Calculated properties

formula; system; functional; remark; net Ni loading per cycle at T = 100 °C [atoms/nm²]
thermal ALD of Ni on Ni(111) from Ni(acac)2, then H2O2; doses: 10 Pa for 2 s then 100 Pa for 10 s, with 5 s purges, acac: acetylacetonate; a mean-field microkinetic model on optB88-vdW//rev-vdW-DF2 (worse than guessing on published processes); "this model missed its lab check; the model has no sink for the precursor's carbon, so any that stays limits growth; no growth of Ni, with solid C favoured; that may be false, as this functional puts deposition too far uphill"; 0.00